[DFT (r2SCAN)] RbLiZnS2 (space group C2/c): lowest optical phonon at the zone centre (negative if imaginary) = 40.47 cm⁻¹, mean electronic relative permittivity = 4.011, long-wavelength refractive index (mean over directions) = 2.003
[optB88-vdW] SrAuAs (space group P-6m2): density of states within about 0.2 eV of the Fermi level = 0.041 states/eV per atom
[hybrid DFT (HSE06)] HZnOF (space group Pnma), under +4.5% shear between [100] and [010]: calculated band gap = 4.77 eV [observed: unstrained HZnOF (Pna21): optical gap 3.25 eV (298 K, indirect transition assumed in Tauc analysis, UV-Vis Tauc plot)]
[DFT (r2SCAN)] Ba4ClF7 (space group Pm): calculated band gap = 6.72 eV